r2SCAN+D3(BJ) predicts that tetragonal CaHfV₂O₈ (space group I4̄m2, No. 119) has a formation enthalpy of -3.08 eV per atom.
r2SCAN meta-GGA predicts that CaGeP2 (space group I-42d) has a formation enthalpy of -0.64 eV per atom.
MACE-MPA-0 (machine-learned potential) predicts that orthorhombic In₄AuSb₅ (space group Imm2, No. 44) has a formation enthalpy of -0.07 eV per atom.
r2SCAN meta-GGA predicts that half-Heusler CoNbSb has a formation enthalpy of -0.20 eV per atom.
DFT-LDA predicts that tetragonal CrMnAl (space group I4mm, No. 107) has a formation enthalpy of -0.25 eV per atom.
LAK gives tetragonal RuCuGa (space group P4/nmm, No. 129) (remark: doubtful: it includes the strain energy of another functional's geometry) a formation enthalpy of -0.10 eV per atom.
vdW-DF-cx gives trigonal HfTaSi₂C₄ (space group P3m1, No. 156) a formation enthalpy of -0.05 eV per atom.
HSE06 hybrid DFT predicts that tetragonal YLuH₄ (space group P4/mmm, No. 123) (1 + 1 superlattice) has a formation enthalpy of -0.77 eV per atom.
DFT-LDA predicts that tetragonal TaAg₂In (space group P4mm, No. 99) has a formation enthalpy of 0.10 eV per atom.
AM05 gives rhombohedral InAl₃O₆ (space group R3̄, No. 148) a formation enthalpy of -2.52 eV per atom.
r2SCAN meta-GGA predicts that orthorhombic Ge₃Al₅ (space group Cmmm, No. 65) has a formation enthalpy of 0.22 eV per atom.
PET-OMat-S (machine-learned potential) predicts that cubic Tl₃VS₄ (space group I4̄3m, No. 217) has a formation enthalpy of -0.62 eV per atom.
MACE-MPA-0 (machine-learned potential) predicts that WGeSi (space group I4mm) has a formation enthalpy of -0.13 eV per atom.
r2SCAN meta-GGA gives VCrNi10 (space group C2/m) (remark: doubtful) a formation enthalpy of -0.05 eV per atom.
optB88-vdW predicts that orthorhombic YNiIn₂ (space group Cmcm, No. 63) (remark: doubtful: it includes the strain energy of another functional's geometry) has a formation enthalpy of -0.46 eV per atom.
DFT (PBEsol) gives hexagonal Nb₂AuC (space group P6₃/mmc, No. 194) a formation enthalpy of -0.48 eV per atom.
DFT (PBEsol) predicts that tetragonal Sr₂In (space group I4/mmm, No. 139) has a formation enthalpy of -0.32 eV per atom.
SevenNet-0 (machine-learned potential) predicts that Ba3Ga2O6 (space group I4/mmm) has a formation enthalpy of -2.33 eV per atom.
MS-PBEl predicts that hexagonal MnAu₅ (space group P6̄2m, No. 189) (remark: doubtful: it includes the strain energy of another functional's geometry) has a formation enthalpy of -0.14 eV per atom.
HSE06 hybrid DFT predicts that orthorhombic Li₃AlP₂ (space group Ibam, No. 72) has a formation enthalpy of -0.77 eV per atom.
HSE06+D3(BJ) predicts that rhombohedral GeSbS₃ (space group R3̄, No. 148) (remark: doubtful: the reference from which the result counts may be unsound) has a formation enthalpy of -0.34 eV per atom.
DFT (PBEsol) gives rhombohedral In₂PSb (space group R3m, No. 160) a formation enthalpy of -0.08 eV per atom.
r2SCAN meta-GGA predicts that monoclinic Cs₂KH₆N₃ (space group Cm, No. 8) has a formation enthalpy of -0.39 eV per atom.
HSE06 hybrid DFT gives Sr3CaAu4Sb4 (space group Fmm2) a formation enthalpy of -0.91 eV per atom.